{"formula": "the gas-phase dissociative electron attachment e⁻ + SiH2(SH) → SiH2 + SH⁻", "xc": "PBE0-D3(BJ)//ωB97X-D3(BJ)", "remark": "not checked against measurements", "thermodynamic threshold (T = 0 K) [eV]": 0.87}
{"formula": "the gas-phase dissociative ionization e⁻ + Sn(O)Me → SnMe⁺ + O + 2 e⁻", "xc": "CCSD(T)//ωB97X-D3(BJ)", "remark": "not checked against measurements", "thermodynamic threshold (T = 0 K) [eV]": 10.43}